Calculated properties

With r2SCAN, we obtain for Rh5In6 [No. 71] a bulk elastic modulus of 147 GPa.